Formula  Symmetry  Method  Result
C₃H₆N₂O  #88  r²SCAN+rVV10 shifted to the HSE06 gap  static index of refraction (electronic only) 1.64; high-frequency dielectric constant ε∞ 2.70; index of refraction n for 589 nm light 1.66; optical anisotropy Δn in the long-wavelength limit 0.126; birefringence at 589 nm 0.132; constringence 57
Ca2Co12Si7  P-6  DFT (r2SCAN)  N(EF) 0.39 per eV per atom
La₂RhGe₆  #164  DFT (r2SCAN)  Im ε_inter at ħω = 3 eV 19; Im ε_inter at ħω = 5 eV 9.3
Y₆GaP₂S₃  #12  DFT (r2SCAN)  electric field gradient Vzz at Ga 7.48 ×10²¹ V/m²; Ga-site field-gradient asymmetry parameter 0.28; Ga quadrupolar coupling constant CQ (absolute value) 30.9 MHz; highest Ga NQR frequency 15.7 MHz; electric field gradient Vzz at P 0.81 ×10²¹ V/m²; P-site field-gradient asymmetry parameter 0.14